Task: estimate the result of a mean-field microkinetic model on RPBE//rev-vdW-DF2 (worse than guessing on published processes) for thermal ALD of Ru on Ru(10-11) using Ru(Me-amd)2(CO)₂ and N₂H₄ (doses: 10 Pa for 2 s then 100 Pa for 10 s, with 5 s purges, Me-amd: N,N'-dimethylacetamidinate) (remark: this model missed its lab check; the precursor already loosens a ligand as it lands; the model has no sink for the precursor's carbon, so any that stays limits growth; no growth of Ru; that may be false, as this functional puts deposition too far uphill).
Answer: net Ru atom uptake per ALD cycle at 200 °C 0.00 atoms/nm², net Ru atom uptake per ALD cycle at 300 °C 0.00 atoms/nm² and net Ru atom uptake per ALD cycle at 400 °C 0.026 atoms/nm²